Simulation summary

With r²SCAN+rVV10, we obtain for an unsupported 8-cation-layer ZrO₂ (011) slab cleaved from the monoclinic P21/c phase (without adsorbed species) (remark: not checked against measurements; the k-mesh can miss a band edge) an ionisation energy (mean of both faces) of 6.30 eV, an electron affinity (mean of both faces) of 2.11 eV and a calculated band gap (counting any surface states) of 4.19 eV.